Compound	Symmetry	Theory	Result
V4GeC2P	P-6m2	DFT-r2SCAN	average V Bader charge 1.33 e; average Ge Bader charge -0.77 e; average C Bader charge -1.75 e; average P Bader charge -1.07 e
Ir3Ga2Al	P4/mmm	DFT-r2SCAN	Ir 5d contribution to N(E_F) in states per eV per Ir atom 0.33; Ga 4s contribution to N(E_F) in states per eV per Ga atom 0.057; Ga 4p contribution to N(E_F) in states per eV per Ga atom 0.073; Al 3p contribution to N(E_F) in states per eV per Al atom 0.062
K3MoF6	Fm-3m	r2SCAN+U	m(Mo) 1.73 Bohr magnetons; m(F) 0.03 Bohr magnetons
CoFe2F8	I-42m	r2SCAN+U shifted to the HSE06 gap	refractive index for 589 nm light polarised normal to the c axis 1.71; refractive index at 589 nm for light polarized along c 1.68